Task: estimate the HSE06 on r2SCAN geometries result for an O atom (bonded to 2 In and 1 Zn; to 3 In and 1 Zn without the defect; 3.77 Å from the defect) at interstitial H (charge -1; as H on metal; nearest metals Zn at 1.6 Å, Zn at 1.8 Å, In at 2.6 Å, In at 2.8 Å and Zn at 3.2 Å) in In-Zn-O in the amorphous phase (In:Zn at. ratio 1:1) (remark: such values missed their lab check; a learned potential made the glass; usually not the lowest form at this charge; includes a lasting rearrangement of the glass).
Answer: ¹⁷O QCC (C_Q) -3.57 MHz

Task: estimate the RPBE ΔSCF on r2SCAN+rVV10 geometries result for a Co atom (in C10H10Co2O4; bonded to 4 C and H, and to 2 Rh of the surface) of reacted dicobalt hexacarbonyl tert-butylacetylene (split into C10H10Co2O4 (on Rh) and 2 × CO (on Rh)) on bare Rh(111) (coverage 1.01 per nm²) (remark: not checked against measurements; other products may be lower; less sure for a transition metal in a compound).
Answer: core-level Co 2p3/2 binding-energy shift (relative to Co bonded to 5 C and Co in gaseous CCTBA, after adding the adsorbate-free surface's work function) -2.86 eV

Task: estimate the HSE06+rVV10 on r2SCAN+rVV10 geometries result for a single Al adatom on freestanding graphene with a four-atom hole (one C and its three neighbours) passivated by one H per rim atom (6 rim atoms) (remark: not checked against measurements).
Answer: ΔE‡ for passage through the sheet, relative to the landing site 1.30 eV

Task: estimate the r2SCAN+rVV10 result for wurtzite AlN alloyed with Sc at 25% of the cation sites ((0001) film, equibiaxial strain -1%, one SQS realization (Al36Sc12N48), single polarization domain).
Answer: clamped-ion term e33^(0) -0.56 C/m2, internal-relaxation part of the piezoelectric stress coefficient e33 2.51 C/m2 and clamped-ion component C33 of the elastic tensor 405 GPa

Task: estimate the r2SCAN+rVV10//rev-vdW-DF2 result for the reaction CH3NCH2* → CH3N* + CH2* on Ni/Si-terminated NiSi(111) (remark: the same calculation in rev-vdW-DF2 missed its lab check).
Answer: ETS − EIS, with the adsorbed reactant as initial state 1.18 eV and transition-state energy referenced to the vapor-phase reactant -1.58 eV

Task: estimate the r²SCAN result for a Ga atom (bonded to 4 O; 3.14 Å from the defect) at an O vacancy (charge 0; the missing O was bonded to 2 Ga and 1 Zn; nearest metals Ga at 1.3 Å, Zn at 1.9 Å, Ga at 2.5 Å, Ga at 3.1 Å and Zn at 3.4 Å) in InGaZnO4 (amorphous) (remark: not checked against measurements; a learned potential made the glass; with the core hole its sign may differ).
Answer: initial-state ΔBE(Ga 1s) vs. the Ga mean in the defect-free film 0.09 eV and initial-state contribution to the Ga 1s binding energy shift, referenced to the same atom with no defect present 0.11 eV

Q: What does rev-vdW-DF2//r2SCAN+rVV10 give for the etch step (*NH)(*O)2SiF + HF(g) → (*O)2SiF2···*NH2 (HF adding across the Si-N back bond; NH in place of one of the site's O neighbours) on α-cristobalite SiO2(101) with 4.9 Q3 silanols per nm² (A = 1.63 nm² per surface cell) (remark: not checked against measurements)?
A: The adsorption energy of the reactant in the initial state, negative when bound is -0.44 eV, the reaction energy referenced to the separated reactants is -0.35 eV and the reaction energy relative to the separated reactants, at the most favorable site found is -0.45 eV.

Q: What does r2SCAN+rVV10 give for the band of the O-H stretch of hydrogen-bonded OH bonded to two Hf (one mode per cell) at the reacting site after the step O-H* + SiMe2(NMe2)2 → O-SiMe2(NMe2)* + HNMe2 on hydroxylated (-111)-oriented monoclinic HfO2 surface with 2.3 × 10¹⁴ terminal and 2.3 × 10¹⁴ bridging OH per cm² (A_cell = 1.3 nm²) (remark: such values missed their lab check in r2SCAN+rVV10; the product may have lower forms; rough for a hydrogen-bonded group)?
A: The ν_anh (Morse estimate) is 3336 1/cm.